Calculated properties

- monoclinic HfO2 in P21/c, La on Hf's site next to Ta on Hf's site, charge 0: r²SCAN q_Bader(O) for one atom 3.1 Å from the defect center -1.32 e, q_Bader(O) for one atom 3.3 Å from the defect center -1.35 e, q_Bader(O) for one atom 3.4 Å from the defect center -1.32 e, q_Bader(O) for one atom 3.6 Å from the defect center -1.34 e, q_Bader(O) for one atom 3.7 Å from the defect center -1.33 e, q_Bader(O) for one atom 4.0 Å from the defect center -1.35 e
- SiO2-on-Si3N4 structure, Si atom (bonded to 3 N at 1.67 to 1.70 Å and 1 Se at 2.72 Å; bonded to the added Se; 5.8 Å into the amorphous Si3N4 from the other interface) at an N dangling bond (backed by two Si) with Se in place of the N (charge +2; 5.3 Å into the amorphous Si3N4 from the interface) in a stack: r2SCAN ΔSCF on HSE06 geometries (remark: atoms' shifts narrowly missed their lab check; one small model of the interface; the frozen core made Si's shifts 12% too large in test molecules) Si 2p CLS vs. mean BE inside defect-free a-Si3N4 1.82 eV
- GaF3 (01-12) facet at its site of sixfold coordination, reaction Ga* + F* + Si(CH3)3(OCH3)(g) → Ga(OCH3)* + SiF(CH3)3(g) at a top Ga atom (originally bonded to 6 F), surface unit cell of 2.01 nm²: r2SCAN+rVV10 (remark: not checked against measurements; a state may be metastable) reaction energy of the ligand's uptake -0.77 eV
- a single Cr adatom at an A step (with a square microfacet) of Ir(111): r2SCAN+rVV10 (remark: this method missed its lab check on barriers) upper-terrace diffusion barrier (hopping) 0.149 eV, energy barrier for hops parallel to the step, at its lower edge 0.594 eV, step-descent barrier by hopping, from the upper step edge 0.358 eV, ESB for a descending hop (descent transition state relative to terrace transition state) 0.265 eV, activation energy for step descent via the exchange mechanism, starting at the upper edge 0.937 eV, excess energy of the exchange-descent transition state over the terrace-diffusion transition state 0.843 eV
- bare (0001)-oriented titanium surface, W atom (in Cl4W; bonded to 4 Cl, and to 5 Ti of the surface) of the adsorbed product of the step WCl5 → WCl4* + Cl*, adsorbate coverage of 0.84 per nm²: PBEsol ΔSCF on r2SCAN+rVV10 geometries (remark: its lab check passed, but had no case like this; its calibration, in a metal, may not carry over; the product may have lower forms; less sure for a transition metal in a compound) W 4f7/2 binding energy (referenced to the Fermi level, calibrated to one measured line) 31.28 eV
- cleavage of the W–O bond by aqueous HF2⁻ in the WO2(OH)-OWO2OH cluster model of WO3, explicit solvation by 3 further H2O, 1 mol dm⁻³ etchant, mechanism in which the metal first coordinates the new ligand: ωB97M-V/SMD//B3LYP-D4 (remark: this method missed its lab check; includes the metal's uptake of water; the metal may hold too few waters; forms with a further bridge, which can be much lower, were left out) Gibbs free energy of association of the separated reactants into the reactant complex at 25 °C -50.2 kJ/mol, Gibbs energy change at 25 °C from the separated reactants to the first intermediate (bond uncleaved, metal bearing a new group other than water) -79.7 kJ/mol, ΔG‡ of TS2 (W–F bond making with H transfer, 25 °C) measured from the separated reactants -55.2 kJ/mol, second-intermediate free energy referenced to the free reactants (bond not yet broken, entering group other than water bonded to the metal, 25 °C) -107.5 kJ/mol, Gibbs energy ΔG of the W–O bond-breaking transition state TS3 at 25 °C referenced to infinitely separated reactants -54.9 kJ/mol
- Al(CH3)2Cl* dissociation to Al(CH3)2* and Cl* on the Al/Rh-terminated RhAl(110) surface at a preadsorbed CH3 coverage of 7.9 nm⁻², 1.01 nm² surface supercell: harmonic transition-state theory on optB88-vdW//rev-vdW-DF2 (remark: the same calculation in rev-vdW-DF2 missed its lab check on clean surfaces' barriers; the saddle has no imaginary mode on a rigid slab; the layer rearranges into a higher form than its reference, and a lower one may exist; may be too fast, as any rise to the separated fragments isn't counted) lg(k_fwd/s⁻¹) at 200 °C -14.2, lg(k_fwd/s⁻¹) at 300 °C -9.9, lg(k_fwd/s⁻¹) at 400 °C -6.9, decadic logarithm of the reactive sticking coefficient at 300 °C in the absence of blocking by the layer -21.5
- fifth transition state in the aqueous cleavage of the Si-O bond of SiF3-OAl(OH)3⁻ (a cluster model of a silicate of Al) by water (helped by H3PO4), 3 further explicit waters, etchant at 1 mol/L, associative path; at this point: Si-O breaks: ωB97M-V/SMD//B3LYP-D4 (remark: the vibrations don't confirm a saddle) Wiberg bond order (WBO) of the silicon–oxygen bond to the leaving group 0.03, IAO net charge q(Si) of the central atom 2.00 e, net atomic charge of the leaving O from IAO population analysis -0.89 e
- bare (0001) surface of α-Al2O3, intact adsorbed CF2, adsorbate coverage of 0.73 per nm²: r2SCAN on r2SCAN+rVV10 geometries (remark: at best metastable, as a reacted form is lower) vacuum level with the adsorbate relative to that of the adsorbate-free surface -0.09 eV
- beta-Ga2O3 in C2/m, No. 12, K_Ga defect, charge +1, spin 3/2, on the Ga site with 4 O at a mean 1.84 Å, about C1 symmetry, nucleus: O with 3 Ga at 1.86 to 2.05 Å, 5.41 Å from the atom with the most spin: PBEsol on HSE06 geometries (remark: a lower, rearranged state exists) isotropic hyperfine interaction with the oxygen-17 nucleus -13.1 MHz, ¹⁷O anisotropic HFCC A_aniso (A∥ = A_iso + 2A_aniso) -13.7 MHz, nuclear quadrupole coupling constant of ¹⁷O 1.16 MHz, integrated spin magnetization in the atom's Voronoi volume 0.258 electrons
- H3O⁺ acid-hydrolysis intermediate of Si(GeH3)2(OH)-GeH3 (SiGe cluster) on the path to aqueous Si-Ge bond cleavage, 3 further explicit waters, etchant at 1 mol/L, direct path with no adduct; at this point: with the bond broken and a new group on the center: B3LYP-D4/C-PCM Si-Ge bond distance (bond to the leaving group) 4.190 Å
- substrate-free Hf0.5Zr0.5O2 film 8 cation layers thick, cut parallel to the (112) plane of the tetragonal P42/nmc crystal, hkl for a 3.6 × 3.6 × 5.2 Å cell, Hf/Zr planes alternating, 1 × (O → 2 F) per face per 37 Å²: r2SCAN+rVV10 (remark: not checked against measurements; it may have no barrier to the lower form; rough, as the bare film leaves this phase; only metastable) formation energy of the F-substituted slab from the clean slab and HF with loss of H2O, per O replaced by 2 F (negative if favourable) -2.834 eV
- otherwise clean Si(111)-2×2 with adatoms, band of the Si-Cl stretch of Cl bonded to Si (mixed with the motion of the slab's own bonds; one mode per cell) at the reacting site before the step Cl* + H* → HCl(g) (at an adatom and the nearest rest atom (Si-Cl and Ge-H)), 1.5 nm² supercell: PBEsol (remark: not checked against measurements) IR intensity per cell with the field normal to the surface 80 km/mol
- bare GaAs(110), N atom (bonded to 2 C and Zr, and to Ga of the surface; one of 2 alike) of intact adsorbed Zr(NMe2)4, coverage 0.74 per nm²: PBEsol ΔSCF on r2SCAN+rVV10 geometries (remark: its lab check passed, but had no case like this) binding energy Eb of the nitrogen 1s level with respect to the vacuum level of the surface without adsorbates (calibrated to one measured line) 403.78 eV
- OH-terminated amorphous InGaZnO4 (6.9 OH nm⁻²), band of the Si-H stretch of SiH2 bonded to two O (the lower in wavenumber of 2 such; one mode per cell) at the reacting site after the step O-H* + O-SiH2(NEt2)* → (O)2SiH2* + HNEt2 (earlier: SiH2(NEt2)2 binds at O-H and loses NEt2 as HNEt2), 1.2 nm² supercell: rev-vdW-DF2 (remark: not checked against measurements; one small patch, and a learned potential made the glass; the product may have lower forms) IR intensity per cell with the field normal to the surface 12 km/mol
- α-cristobalite SiO2(101) surface with 4.9 single silanol groups per nm², O atom (in CH5O3Si; bonded to 2 O) of the adsorbed product of the step O-SiH2Me* + O3 → O-SiHMe(OOOH)* (earlier: SiH3Me binds at O-H and loses H as H2), adsorbate coverage of 0.61 per nm²: r2SCAN+rVV10 (remark: the product may have lower forms) O-O bond length (min) 1.42 Å, longest O–O bond length 1.46 Å, vertical offset Δz from the highest non-H atom of the pre-adsorption surface 2.4 Å